Calculated properties

We ran HSE06 on a (001)-oriented film of NdTe (≈10 Å thick, Nd → Mn substitution at the outermost Nd sites) and found that its magnetic moment is 2.2 μB/atom.
We ran PBEsol on a (110)-oriented film of Zr₄N (≈11 Å thick, Zr → Ti substitution at the outermost Zr sites) and found that its mean distance to the closest neighbouring atom is 2.149 Å, its out-of-plane distance between the outermost atoms is 9.393 Å and its substituent–host nearest-neighbor distance in the film is 1.944 Å.
We ran HSE06 on the (100) surface of FePtNi2 (I-4m2) (7.3 Å film) and found that its magnetic moment is 1.4 μB/atom.
We ran r2SCAN on the (11-20) surface of RaRhF6 (R-3m) (3.8 Å film) and found that its maximum local spin moment is 0.641 Bohr magnetons.
When a neutral Se vacancy (site 4 of 5) in Cd2Zn3Se5 (R3m) (40-atom cell) is calculated with HSE06, the mean radial displacement of the defect's first coordination shell (positive outward) is -0.279 Å and the maximum atomic displacement in the host lattice is 0.523 Å.
When the (100) surface plane of BaCuPS₄ (I-4, no. 82) (10.1 Å thick film) is calculated with HSE06, the computed bandgap energy is 3.3 eV.
We ran HISS on a neutral Pt vacancy (site 4 of 4) in ScPt₉Sn₂ (P4/mmm, no. 123) (supercell of 24 atoms) and found that its DOS within ~0.4 eV of E_F is 0.329 states/eV per atom.
We ran r²SCAN+D3(BJ) on Bi-site Mg (site 1 of 2) in Bi₃Se₄ (R-3m, no. 166) (1 in every 12 substituted) and found that its DOS within ~0.4 eV of E_F is 0.361 states/eV per atom.
When the (11-20) surface plane of Mg₂LaAu₄Zn (R-3m, no. 166) (9.0 Å thick film) is calculated with r2SCAN, the DOS within ~0.2 eV of E_F is 0.546 states/eV per atom.
When Br substituting for N in Al6C3N2 (R-3m) (1 in 8) is calculated with LDA (remark: doubtful: it includes the strain energy of another functional's geometry), the substitution energy E_sub is 5.3 eV.
When the (010) surface plane of Sr₅Si₄ (C2/m, no. 12) (4.8 Å thick film) is calculated with r2SCAN, the DOS within ~0.2 eV of E_F is 0.575 states/eV per atom.
We ran GAM on the (010) surface plane of Au₃In₂Bi (Cmcm, no. 63) (7.7 Å thick film) (remark: doubtful: it includes the strain energy of another functional's geometry) and found that its surface energy per unit area is 0.4 J/m^2.